Simulation summary

With r2SCAN, we obtain for antipolar orthorhombic (Pbca) ZrO2 (clamped to the polar phase's (011) plane at -1% biaxial strain, in its own lowest orientation) (remark: not checked against measurements) an energy relative to the polar Pca21 film of -13.1 meV per formula unit. Calculations on the decomposition of NbCl5* to NbCl4* + Cl* over silicon-terminated NbSi2(10-12) with preadsorbed niobium (16.9 atoms/nm²) (slab cell with a surface area of 1.53 nm²) with harmonic transition-state theory on r2SCAN+rVV10//rev-vdW-DF2 (remark: the same calculation in rev-vdW-DF2 missed its lab check on clean surfaces' barriers; the surface itself rearranges; the layer rearranges into a lower form than its reference; an adsorbed state may be short-lived; it may split as it lands; counts from the reactant's rearranged layer; the top may be too high, as its layer is in a higher form than the reactant's; the layer is metastable; only an estimate, as no saddle converged; may be too fast, as any rise to the separated fragments isn't counted) yield a log10 of the forward rate constant in s⁻¹ (200 °C) of 13.0, a log10 of the forward rate constant in s⁻¹ (300 °C) of 13.1 and a log10 of the forward rate constant in s⁻¹ (400 °C) of 13.1.